DFT results

crystal, space group, system, theory, remark, density of states N(E) averaged over approximately E_F ± 0.4 eV [states/eV per atom]
tetragonal Ge2Hf3, P4/mbm, "vanadium substituting for Ge, 1 in 12", optB86b-vdW, -, 0.688
orthorhombic Al2SbZr5, Fmmm, "Bi substituting for Sb (Bi_{Sb}), 1 in 4", DFT-HSE06, -, 0.790
rhombohedral Pt4Th3, R-3, "neutral Pt vacancy (V_{Pt}) (site 2 of 3), 28-atom cell", MS-PBEl, -, 0.651
tetragonal Pt3Ru4, I4/mmm, "neutral Ru-on-Pt antisite defect (Ru_{Pt}) (next to 8 Pt and 4 Ru), 35-atom cell", DFT-HSE06, -, 0.704
cubic Nb3Ti, Fm-3m, "neutral Nb vacancy (V_{Nb}) (next to 4 Nb and 4 Ti), 32-atom cell", DFT-r2SCAN, -, 1.466
A15 AuV3, -, -, HISS, -, 0.469
Ta2MoN3, P-6m2, "C substituting for N (next to 6 Ta), 1 in 12", DFT-HSE06, -, 0.195
nine-layer rhombohedral barium ruthenate, -, -, HISS, -, 0.281
La5Si2Sb, Fmmm, "neutral Sb-on-Si antisite (site 2 of 2), 32-atom cell", r2SCAN+SOC, "doubtful: the cells may differ in a second way, such as a distortion that only some of them made, so their differences needn't come from the stated change", 1.114
tetragonal C5GeSi6, P-4m2, "neutral C-on-Si antisite defect (C_{Si}) (site 1 of 3), 48-atom cell", OFR2, "doubtful: the cells may differ in a second way, such as a distortion that only some of them made, so their differences needn't come from the stated change", 0.096
hexagonal Hf2Zr7, P-62m, "Nb substituting for Zr (Nb_{Zr}) (11-fold site), 1 in 21", DFT-HSE06, -, 0.844
Pt5S4Se3Te3, P1, -, v2-sregTM, -, 0.248